| Crystal | Case | Theory | Remark | Result |
|---|---|---|---|---|
| freestanding (111)-oriented monoclinic HfO₂ (P21/c) thin film with a thickness of 3 cation layers | with 4 H2O taken up on each face per 49 Å² cell | one-shot HSE06 on r2SCAN+rVV10 orbitals and geometries | this method missed its lab check; sensitive to the arrangement of H; the k-mesh can miss a band edge | ionisation energy (from the bulk band edge, mean of both faces) 7.02 eV |
| freestanding (011)-oriented ZrO₂ thin film 4 cation layers thick, cut from the ferroelectric orthorhombic Pca2_1 phase | polar axis c, with 3 H2O taken up on each face and 1 × (H⁺ taken off on the positive face and H⁺ added on the negative face) per 38 Å² cell | one-shot HSE06 on r2SCAN+rVV10 orbitals and geometries | not checked against measurements; some molecules are loosely bound and turn easily; sensitive to the arrangement of H; the k-mesh can miss a band edge | ionisation energy (polarization's positive face) 7.48 eV; ionisation energy (polarization's negative face) 7.44 eV; electron affinity (polarization's positive face) 1.78 eV; electron affinity (polarization's negative face) 1.75 eV; theoretical band gap (counting any surface states) 5.70 eV |
| freestanding (001)-oriented monoclinic Hf₀.₅Zr₀.₅O₂ (P21/c) thin film with a thickness of 3 cation layers | Hf and Zr in alternate planes, bare | HSE06 on r2SCAN+rVV10 geometries | this method missed its lab check; it may have no barrier to the lower form; only metastable; the k-mesh can miss a band edge | ionisation energy (from the bulk band edge, face with the higher vacuum level) 8.47 eV; ionisation energy (from the bulk band edge, face with the lower vacuum level) 8.18 eV |